Calculations on SrPbTi2O6 (P4/mmm) (+1.5% biaxial strain in the (001) plane) with PBE yield a strain energy per atom of 5.080 meV atom⁻¹ and an average in-plane stress (tensile positive) of 4.529 GPa. Calculations on hexagonal Fe7 Ni1 (P-6m2) (-3% [0001] uniaxial strain) with PET-OMat-S (machine-learned potential) yield a strain energy per atom of 11.09 meV atom⁻¹ and a stress along the uniaxial loading direction (positive for tension) of -11.84 GPa. With PBEsol, we obtain for tetragonal Co1 Fe1 Ga2 (P4/mmm) (-3.6% [110] uniaxial strain) (remark: doubtful) a strain energy per atom of 13.40 meV atom⁻¹. With vdW-DF-C09, we obtain for wurtzite GaP (P63mc) (+1.2% uniaxial strain along [11-20]) a strain energy per atom of 1.233 meV atom⁻¹ and a stress along the uniaxial loading direction (positive for tension) of 1.499 GPa. Calculations on GeWO5 (Pmma) (+1.5% uniaxial strain along [100]) with LDA yield a strain energy per atom of 2.210 meV atom⁻¹ and a stress along the uniaxial loading direction (positive for tension) of 4.353 GPa. With PBEsol, we obtain for orthorhombic O3 Pb2 (Cmcm) (+2% [100] uniaxial strain, lateral dimensions fixed) a strain energy per atom of 3.425 meV atom⁻¹ and a stress along the uniaxial loading direction (positive for tension) of 3.977 GPa. With PET-OMat-S (machine-learned potential), we obtain for monoclinic Co3 Ni3 S4 Sn4 (Cm) ((001)-plane biaxial strain: +1.6%) a strain energy per atom of 3.484 meV atom⁻¹ and an average in-plane stress (tensile positive) of 2.090 GPa. With PET-OMat-S (machine-learned potential), we obtain for Sn4S5Se3 (Cm) (-2.4% uniaxial strain along [010]) a strain energy per atom of 2.903 meV atom⁻¹ and a stress along the uniaxial loading direction (positive for tension) of -1.599 GPa. Calculations on monoclinic C6 Ta5 Ti1 (C2/m) ((001)-plane biaxial strain: -3%) with PET-MAD-S 1.6 (machine-learned potential) yield a strain energy per atom of 26.57 meV atom⁻¹ and an average in-plane stress (tensile positive) of -13.82 GPa. Calculations on trigonal Cd1 Hg1 S4 Zn2 (P3m1) (+2.4% biaxial strain in (0001), no Poisson relaxation) with SevenNet-0 (machine-learned potential) yield a strain energy per atom of 9.963 meV atom⁻¹ and an average in-plane stress (tensile positive) of 2.698 GPa. With PET-OMAD-S (machine-learned potential), we obtain for HfWTi3C5 (R3m) (+3% uniaxial strain along [0001], other dimensions held) a strain energy per atom of 12.25 meV atom⁻¹ and a stress along the uniaxial loading direction (positive for tension) of 12.44 GPa. Calculations on MoSeTe (P-6m2) (+2.25% uniaxial strain along [1-100], other dimensions held) with optB88-vdW yield a strain energy per atom of 5.013 meV atom⁻¹ and a stress along the uniaxial loading direction (positive for tension) of 2.876 GPa. Calculations on PbSb2O6-type SrSb2O6 ((0001)-plane biaxial strain: -2.4%) with RPBE yield a strain energy per atom of 14.65 meV atom⁻¹ and an average in-plane stress (tensile positive) of -6.222 GPa. Calculations on SnSi7 (P3m1) (+1% biaxial strain in the (0001) plane) with PET-MAD-S 1.6 (machine-learned potential) yield a strain energy per atom of 2.516 meV atom⁻¹ and an average in-plane stress (tensile positive) of 1.783 GPa. With PET-OMAD-S (machine-learned potential), we obtain for trigonal Hg3 Se1 Te2 (P3m1) (-2.4% [0001] uniaxial strain) a strain energy per atom of 2.688 meV atom⁻¹ and a stress along the uniaxial loading direction (positive for tension) of -1.094 GPa. With MACE-MPA-0 (machine-learned potential), we obtain for orthorhombic Pt3 Zn5 (Pmm2) ((001)-plane biaxial strain: +1.5%) a strain energy per atom of 3.483 meV atom⁻¹ and an average in-plane stress (tensile positive) of 2.479 GPa.